monolayer WS2, etch step ClF3(g) → ClF2 (near the surface, with no covalent bond to it) + F (on 1 S), where the ClF2 is held as an anion (ClF3 breaking its Cl-F bond), in-plane cell area of 1.39 nm² by r²SCAN+rVV10 → change in surface-normal dipole per cell at the TS vs. the pre-reaction surface (outward positive) -0.77 e Å, change in outward dipole moment per cell from the initial surface to the adsorbed products -1.29 e Å
the second transition state in the aqueous cleavage of the Si-B bond of SiH2(OH)-BH3⁻ (a cluster model of boron-doped silicon) by HF2⁻, 3 further explicit waters, etchant at 1 mol/L, direct path with no adduct; at this point: Si-F forms and Si-B breaks by B3LYP-D4/C-PCM (remark: continuum solvation is poor at so high a charge) → Si–B_LG distance (LG: leaving group) 2.349 angstrom, imaginary-mode frequency νi (magnitude) 42 cm^-1, Si···F distance for the bond being formed 2.932 angstrom, ∠(forming bond, bond to LG) 149 degrees
diamond cubic silicon (space group #227), complex formed by interstitial Na and Pt on a lattice site, spin magnetic moments of 1 and 0 μB in charge states 0 and -1, respectively by r²SCAN (remark: the spin is unsure; this method missed its lab check) → (−/0) thermodynamic transition level above the valence band edge 0.70 eV, (−/0) thermodynamic transition level below the conduction band edge 0.07 eV
zircon (ZrSiO4), P replacing Si, most stable configuration of each charge state by DD-r²SCAN (remark: not checked against measurements) → (−/+) thermodynamic transition level above the valence band edge 6.52 eV, pressure coefficient of ε(+1/-1) − EV 21 meV/GPa, d[EC − ε(+1/-1)]/dP 6 meV/GPa
silicon carbide (SiC) (space group #216), γ-line for a rigid shift of 1/6[11-2] on the (111) plane, glide-set plane, 2% in-plane biaxial compression by HSE06 on r²SCAN geometries (remark: not checked against measurements) → γus (normal relaxation only) 3463 mJ/m², GSFE at full slip (normal relaxation only) -12.8 mJ/m²
wurtzite AlN (space group P63mc), Be on Al's site next to a vacancy of Al, net spin 1 μB at charge -1 and 0 μB at charge -2 by HISS (remark: the spin is unsure; may be a broken-symmetry spin state; the pair isn't bound at some charges; such values missed their lab check) → emission bandwidth at 0 K for electron capture by a center of charge -1 0.60 eV, emission bandwidth at 0 K for hole capture by a center of charge -2 0.56 eV
CHCHCHCHCHCH adsorbed on the Co(0001) surface by rev-vdW-DF2 → closest C(ads)–Co(surf) contact 1.89 angstrom, longest C-C bond length in the adsorbate 1.46 angstrom
Σ3 (552)‖(112)[1-10] asymmetric tilt grain boundary in CsCl-type IrAl by r²SCAN (remark: not checked against measurements) → γGB 1.478 J/m2, excess volume per unit area 0.43 angstrom
coherently strained Au on Mo(100) by r²SCAN+rVV10 (remark: this method missed its lab check on wetting; the slab's magnetism may be an artefact) → ΔEf (ML 1) per atom vs. unstrained bulk metal, negative for wetting -0.77 eV, film growth energy per atom for monolayer 2, referenced to the relaxed bulk metal -0.03 eV, film growth energy per atom for monolayer 3, referenced to the relaxed bulk metal 0.03 eV, difference in surface energy between the 1 ML-covered and clean substrate, film atoms referenced to the bulk metal -1.24 J/m2, monolayer binding energy per adatom, relative to atoms in vacuum, for the first ML (> 0 if bound) 4.59 eV, energy per atom to bury the first monolayer beneath the top substrate layer 2.30 eV
amorphous oxide with a metal composition of In:Ga:Zn = 1:3:6, Ga atom (bonded to 4 O; 2.98 Å from the defect) at an O vacancy holding two H (charge +2; as one H on metal and a hydroxyl; the missing O was bonded to 1 Ga and 3 Zn; nearest metals Ga at 1.8 Å, Zn at 2.1 Å, Zn at 2.3 Å, Zn at 2.8 Å and Zn at 3.3 Å) by HSE06 on r²SCAN geometries (remark: such values missed their lab check; a learned potential made the glass; the structure isn't a minimum in HSE06) → C_Q (e²qQ/h) of ⁷¹Ga 11.9 MHz
tungsten disilicide (WSi2) (space group #139), Au_{i} diffusion by PBEsol on r²SCAN geometries (remark: not checked against measurements) → migration barrier within the (001) plane 1.54 eV, Em (3D), upper bound 3.62 eV
an extra Y atom in amorphous Si3N4, Fermi level at mid-gap by r²SCAN+rVV10 on r²SCAN geometries (remark: not checked against measurements; a learned potential made the glass; the guest binds to a flaw of the glass in some cells) → equilibrium charge state 1 e
amorphous In-Ga-Zn oxide (In:Ga:Zn = 4:1:1), O atom (neighbours In at 2.10 Å (which has 5 O), Zn at 2.15 Å (4 O), In at 2.15 Å (5 O), In at 2.19 Å (6 O); 2.65 Å from the defect) at an O vacancy holding one H (charge +1; as H on metal; the missing O was bonded to 3 In and 1 Ga; nearest metals In at 2.2 Å, In at 2.3 Å, Zn at 2.8 Å, In at 2.8 Å and Ga at 3.3 Å) by LAK ΔSCF on r²SCAN geometries (remark: not checked against measurements; a learned potential made the glass; without the cell's charged background, about 0.2 eV higher per unit of positive charge) → ΔBE(O 1s) relative to the O mean in the defect-free film -0.11 eV
interstitial Ge in amorphous Ta36Si14N50, geometry-optimized from the largest cavities, site average by r²SCAN (remark: not checked against measurements; a learned potential made the glass; the glass settled further at some sites) → formation energy in the Ge-rich limit (bulk Ge reference) 1.28 eV
reaction Ir(MeCp)* → Ir* + (MeCp)* on Ir(111) by RPBE//rev-vdW-DF2 (remark: this method puts whole depositions too far uphill) → surface reaction energy ΔE, each adsorbate in its own cell 1.44 eV
gas-phase electron-impact dissociative ionization e + La(NH2)2 → La(NH2)⁺ + NH2 + 2e by B2GP-PLYP-D3(BJ)//ωB97X-D3(BJ) (remark: not checked against measurements) → thermochemical onset at 0 K 9.17 eV
rock-salt magnesium oxide, interstitial Ni, neutral charge state, defect density 1×10²⁰ cm⁻³ by PBEsol (partly with r²SCAN force constants) + T-matrix and Boltzmann transport (remark: the same calculation in r2SCAN missed its lab check; rough, as an atom is too loosely held to be harmonic) → lattice thermal conductivity (T = 300 K, boundary mean free path Λb = 20 nm) 14.6 W/(m·K), lattice thermal conductivity (T = 300 K, boundary mean free path Λb = 100 nm) 20.9 W/(m·K), lattice thermal conductivity (T = 300 K, boundary mean free path Λb = 1000 nm) 25.6 W/(m·K)
oxygen vacancy near the a-Al2O3/β-Ga2O3(-201) interface, z = 0.7 Å into a-Al2O3 (z = 0 at interface 2), bonding neighbors: 2 Al, 2 Ga by HSE06 (remark: one site in one model; a metastable level; this method missed its lab check) → vertical level above valence band of β-Ga2O3 (charge +1 to 0) 4.75 eV, relaxation energy after the vertical transition from charge +1 to 0 1.06 eV, vertical level above valence band of β-Ga2O3 (charge 0 to +1) 2.28 eV, relaxation energy after the vertical transition from charge 0 to +1 1.41 eV, mass-weighted displacement ΔQ between charge states +1 and 0 3.0 amu^½ Å
Cl substituting for Ni at the metastable form of the coincidence interface of NiAl(110) with N-terminated wurtzite AlN(000-1), 1 solute per 0.93 nm², 8:11 surface unit cell match, twist angle 12.4°, AlN strain 3.7% and -2.7% by PBEsol (remark: the same calculation in r2SCAN missed its lab check; an idealized interface, with no sites tried inside the AlN; the clean interface may be only metastable; the conductor would break within itself first; the fracture surfaces are metastable) → Rice-Wang change in work of separation per solute atom, solute on the NiAl fracture surface (negative if embrittling) -2.63 eV
Ta2O5 glass, reaction Ta-O + H2 → Ta-H + H-O of one molecule with one Ta-O bond, for one representative 2.02 Å Ta–O bond, attacked Ta coordinated by 6 O, leaving O by 2 Ta, Ta–O–Ta angle 167° by r²SCAN+rVV10 (remark: barely checked against measurements; a learned potential made the glass; probably about 0.2 eV too low, to judge by coupled cluster on molecules; the search is unsure in glasses with a metal; reducing the cations instead may be far more favourable; the attacked bond doesn't fully break; a higher saddle may lie on the way) → relative TS energy ΔETS (w.r.t. the gas-phase reactant and guest-free glass) 2.33 eV, reaction barrier measured from the molecule's most stable state beside the bond 2.38 eV
C5H5 adsorbate layer on CoAl(110) terminated by both Al and Co, A = 0.91 nm² by r²SCAN+rVV10//rev-vdW-DF2 (remark: not checked against measurements; the energy of spin polarization is rev-vdW-DF2's; the slab's lower magnetic state isn't used) → average formation energy per adsorbate with respect to CH4 and H2 gases, 4.4 adsorbates/nm² 5.61 eV
regular silicon-silicon bond near the interface of SiO2 with (001) silicon (structural model 3), 1.6 Å deep in the Si from interface 1, site with 1 O and 3 Si bonds by r²SCAN (remark: one site in one model; shallow levels aren't counted) → stable charge state throughout the Si band gap 0.00 e
near-interfacial oxygen vacancy in the Si2N2O/Si(001) system, z = 0.5 Å into a-Si2N2O (z = 0 at interface 2), bonding neighbors: 2 Si by r²SCAN (remark: one site in one model; shallow levels aren't counted) → stable charge state throughout the Si band gap 0.00 e
Ta(N(CH3)2)(NH2) adsorbed on N-terminated ε-TaN(10-11) by rev-vdW-DF2 → net charge of the adsorbed species by Bader analysis -0.22 e, adsorption-induced work function shift Δφ for a surface area of 1.12 nm² per adsorbate -1.07 eV, top harmonic vibrational frequency of the adsorbed species 3424 cm^-1
w-ZnO:Be with Be at 25% of cation sites, film orientation (0001), +1% biaxial strain, Zn36Be12O48 simulation cell, one quasi-random structure by r²SCAN (remark: not checked against measurements) → unit-cell edge length a 3.128 angstrom, cell parameter c 4.944 angstrom
a free-standing (111) film of 5 cation layers cut from polar orthorhombic (Pca21) HfO2, polar axis c, with 1 HF taken up on each face per 45 Å² cell by r²SCAN+rVV10 (remark: not checked against measurements) → relative change in interlayer spacing from the bulk value for cation layers 1 and 2 (layer 1 at the positive face of the polarisation) 0.4 %, relative change in interlayer spacing from the bulk value for cation layers 2 and 3 (layer 1 at the positive face of the polarisation) 0.7 %, relative change in interlayer spacing from the bulk value for cation layers 3 and 4 (layer 1 at the positive face of the polarisation) 1.0 %, relative change in interlayer spacing from the bulk value for cation layers 4 and 5 (layer 1 at the positive face of the polarisation) 0.3 %
amorphous InGaO_x (In/Ga = 1/1), O atom (bonded to 1 In and 2 Ga at 1.83 to 2.23 Å), quenched structure 2, no defects by r²SCAN with semicore states (remark: such values missed their lab check; a learned potential made the glass) → ¹⁷O quadrupolar coupling constant C_Q 6.56 MHz
amorphous oxide with a metal composition of In:Ga:Zn = 2:2:1, In atom (bonded to 6 O; 2.75 Å from the defect) at interstitial H (charge +1; as a hydroxyl; nearest metals In at 2.3 Å, In at 2.6 Å, In at 2.7 Å, In at 2.7 Å and Ga at 3.0 Å) by r²SCAN (remark: such values missed their lab check, which had only other elements; a learned potential made the glass; includes a lasting rearrangement of the glass; the sign means little, as η is near 1) → nuclear quadrupole interaction constant C_Q(¹¹⁵In) -136 MHz, electric field gradient asymmetry parameter 0.99
bare Mo(110), reaction MoO2Cl2 → MoOCl2* + O* at a full inhibitor layer of butylphosphonic acid (bound by BuPO3H2 → PC4H10O3* + ½ H2; 5.9 per nm²), 1.54 nm² cell, gas at 10 Pa by transition-state theory on r²SCAN+rVV10 (remark: not checked against measurements; a structure isn't fully relaxed; from a constrained structure, not a true saddle; its electronic state is in doubt; the adsorbed precursor is ionized, so this holds only at about one per cell; the final products' energy is unknown; the inhibitors move aside, over an unknown barrier; with estimated vibrations) → log₁₀ of the net reaction rate per surface site (s⁻¹) at 250 °C, side reactions ignored -44.6, log₁₀ of the net reaction rate per surface site (s⁻¹) at 400 °C, side reactions ignored -34.9, log₁₀ of the net reaction rate per surface site (s⁻¹) at 550 °C, side reactions ignored -28.7
step in which adsorbed CH2CH and adsorbed O react to give adsorbed CH2C and adsorbed OH on Ru(10-15) by harmonic transition-state theory on RPBE//rev-vdW-DF2 → log10 of the forward rate constant in s⁻¹ at 200 °C, per site at unit coverages 0.0, log10 of the forward rate constant in s⁻¹ at 300 °C, per site at unit coverages 2.4, log10 of the forward rate constant in s⁻¹ at 400 °C, per site at unit coverages 4.0, lg(k_rev/s⁻¹) at 300 °C, site-normalised, unit coverages -0.7
gas-phase ligand-exchange reaction HfF4 + Si2H6 → HfHF3 + SiH3SiH2F by transition-state theory with Eckart tunneling on ωB97M-V//ωB97X-D3(BJ) (remark: not checked against measurements) → decadic logarithm of the fraction of reactive collisions in the infinite-pressure limit at 100 °C -17.1, decadic logarithm of the fraction of reactive collisions in the infinite-pressure limit at 200 °C -14.5, decadic logarithm of the fraction of reactive collisions in the infinite-pressure limit at 300 °C -12.8, decadic logarithm of the fraction of reactive collisions in the infinite-pressure limit at 400 °C -11.6
amorphous InZnO_x (In/Zn = 1/5), nearest metal to an H on metal at interstitial H (charge -1) by r²SCAN ΔSCF (remark: not checked against measurements; a learned potential made the glass; most sites probably have a lower form) → intersite spread in the chemical shift of the Zn 2p photoelectron binding energy (1σ, restricted to the 8 sites where that atom is Zn) 0.29 eV